DFT results

HSE06 on r2SCAN+rVV10 geometries predicts that layered hexagonal GaN doped with 33.3 cat% Gd, held flat (epitaxially strained to the (0001) plane of the wurtzite phase at +3% biaxial strain, single Ga32Gd16N48 SQS) (remark: not checked against measurements; 4f levels left out) has a valence band maximum relative to that of the wurtzite film, aligned at the anions of 0.45 eV and a CBM relative to the wurtzite film's CBM (anion-aligned) of 0.11 eV.
HSE06 on r2SCAN+rVV10 geometries gives Zn/Si co-substituted GaN in the layered hexagonal phase, kept flat, with cation-site fractions of 8.33% and 8.33%, respectively (epitaxially strained to the (0001) plane of the wurtzite phase at -2% biaxial strain, single Ga40Zn4Si4N48 SQS) (remark: not checked against measurements) a valence band maximum relative to that of the wurtzite film, aligned at the anions of -0.26 eV and a CBM relative to the wurtzite film's CBM (anion-aligned) of -0.33 eV.